{"formula": "tetragonal Sr₃MnO₅", "sg": "P4cc", "xc": "r²SCAN+U", "ρ [g/cc]": 4.78, "formation energy ΔE_cp relative to the most competing phases [meV per atom]": 165}
{"formula": "cubic LiVCoGe (1 1 0) surface", "sg": "F-43m", "xc": "r2SCAN meta-GGA", "work function [eV]": 3.00}
{"formula": "monoclinic AlHfVO₆", "sg": "P2₁/c", "xc": "r2SCAN meta-GGA", "E_form [eV per atom]": -3.15}
{"formula": "cubic TcO₃", "sg": "Pm-3m", "xc": "HSE06 hybrid DFT", "largest local moment [μB]": 0.10, "magnetic polarization J [T]": 0.05}